gaseous ScCp2(SH), name: bis(cyclopentadienyl)(sulfanyl)scandium | binary-encounter-Bethe (BEB) theory on Hartree-Fock orbitals with an ωB97M-V threshold (remark: not checked against measurements) | electron-impact ionisation rate coefficient for Maxwellian electrons at kT = 2 eV: 1.4e-15 m³/s | electron-impact ionisation rate coefficient for Maxwellian electrons at kT = 3 eV: 8.9e-15 m³/s | electron-impact ionisation rate coefficient for Maxwellian electrons at kT = 5 eV: 4.8e-14 m³/s | electron-impact ionisation rate coefficient for Maxwellian electrons at kT = 10 eV: 2.2e-13 m³/s
HBr on the bare IrO2(110) surface, coverage 0.83 per nm², reacted: split into Br (on Ir) and H (on O), 1 Br-H bond opened | r²SCAN+rVV10 (remark: this method missed its lab check; the thin slab distorts) | reactive adsorption energy E_ads vs. gas-phase adsorbate (more negative = stronger binding): -3.19 eV
Si0.25Ge0.75(001)(2×1) with chemisorbed H on all spectator sites, band of the antisymmetric deformation of SiH3 bonded to Si (4 modes per cell) at the reacting site after the step Si2H6(g) → SiH3* + SiH3* (at the two atoms of one dimer (bare Si and bare Si)), in-plane cell area of 2.5 nm² | r²SCAN+rVV10 (remark: not checked against measurements; the product may have lower forms) | infrared intensity I⊥ (per cell, field perpendicular to the surface plane): 4.5 km/mol
amorphous InGaO_x (In/Ga = 1/1), O atom (bonded to 1 In and 2 Ga at 1.86 to 2.15 Å) (the higher in coupling of 2 such), quenched structure 6, no defects | LAK on r²SCAN geometries (remark: such values missed their lab check; a learned potential made the glass) | NQCC C_Q for ¹⁷O: 4.86 MHz
a single Hf adatom at a B step (with a triangular microfacet) of Rh(111) | transition-state theory on r²SCAN+rVV10 with PBEsol's prefactor (remark: this method missed its lab check on barriers; the slab's magnetism may be an artefact) | single-path hop rate of a step-attached adatom along the step foot at 25 °C: 160000 s⁻¹ | single-path hop rate of a step-attached adatom along the step foot at 100 °C: 3.9e+06 s⁻¹ | single-path hop rate of a step-attached adatom along the step foot at 250 °C: 1.5e+08 s⁻¹ | single-path hop rate of a step-attached adatom along the step foot at 400 °C: 1.1e+09 s⁻¹
NbN (P-6m2, no. 187), Be interstitial | PBEsol on r²SCAN geometries (remark: not checked against measurements) | E_sol(Be) vs. bulk Be: 2.16 eV
tetragonal SrTiO3, Ni-for-Ti substitution, charge -1, spin 1/2, about C1 symmetry, nucleus: O with 1 Ni at 1.90 Å, 1 Ti at 1.99 Å and 4 Sr at 2.65 to 2.77 Å, 1.9 Å from the atom with the most spin | r²SCAN on HSE06 geometries (remark: some of the distortion may be the host's own) | CQ(¹⁷O): -6.17 MHz | local spin population from Voronoi analysis: -0.028 electrons
pristine m-ZrO2(-111), ordered monolayer of the phosphonic acid C11H23O3P (R-PO(OH)2 → RPO3H* + H*, R = undec-10-enyl, H* on a surface anion) | BEEF-vdW on rev-vdW-DF2 geometries (remark: not checked against measurements; a small difference, which magnifies errors; at one density or more, a proton has passed between the heads, so the equation gives their average form; at one density or more, protons moved, so the layer isn't quite the equation's product) | ΔE per added molecule (2.25 → 4.51 molecules/nm², ΔE < 0 favorable): -1.4 eV
wurtzite GaN (P63mc), Na on Ga's site, charge +1, C3v symmetry, local vibrational mode: the 3rd highest of 3, mostly of atoms other than the defect's Na, in a phonon gap | r2SCAN meta-GGA (remark: the ground state's spin is unsure) | fractional contribution to the kinetic energy of the mode from one nitrogen atom located 2.24 Å from the defect sodium: 0.72 | fractional contribution of the defect's sodium atom to the kinetic energy of the mode: 0.05 | proportion of the vibrational mode's kinetic energy carried by an N neighbour 2.21 Å away from the Na of the defect (greater share of 2 such neighbours): 0.03 | fraction of the mode's kinetic energy on an N atom 2.21 Å from the defect's Na (smaller fraction of 2 such atoms): 0.03
β-Si3N4, Ir-for-Si substitution, defect charge -2, electron spin 1/2, point symmetry ~C1 | HSE06 hybrid DFT (remark: the ground state is unsure) | N↑ − N↓ summed over all Ir atoms: 0.64 electrons | N↑ − N↓ summed over all N atoms: 0.28 electrons | N↑ − N↓ summed over all Si atoms: 0.08 electrons
bare Mo(110), surface Mo atom (bonded to 10 Mo, and to N, C and Co of the adsorbate; 0.2 Å above the adsorbate-free surface's top heavy atom; one of 2 alike) beside intact adsorbed Co(CO)3(NO), coverage 0.89 per nm² | RPBE ΔSCF on r²SCAN+rVV10 geometries (remark: its lab check passed, but had no case like this) | binding energy of the Mo 3d5/2 photoemission line (zero at the Fermi level, calibrated using one measured line): 227.97 eV | Mo 3d5/2 binding energy shift relative to the substrate peak: 0.07 eV
3C-SiC (F-43m, no. 216), Mg-for-Si substitution, net spin moment: 1 μB for charge -1, 0 μB for charge -2 | HISS (remark: from an extrapolated curve; such barriers missed their lab check, and real ones can be far lower) | classical thermal barrier for hole capture from the 1D configuration-coordinate model, starting charge state -2: 0.75 eV